At the r2SCAN molecular dynamics level, the recoil ejection of C from the surface of bare WC(0001), ending in W (12.58 eV C recoil perpendicular to and away from the surface, site 1.35 Å below the outermost atom, 6 C–W surface bonds, cell area 0.88 nm², 0 K, one run) shows a peak restoring force on C of 9.04 eV/Å, an outward z-displacement of C at max. force of 0.80 Å, an off-normal flight angle at the point of C escape of 5 deg, an in-plane kinetic energy of C on leaving the surface of 0.00 eV, an instantaneous kinetic energy of the substrate atoms as the C breaks clear of 0.28 eV and a maximum slab-atom displacement d_max as the C clears the surface of 0.40 Å.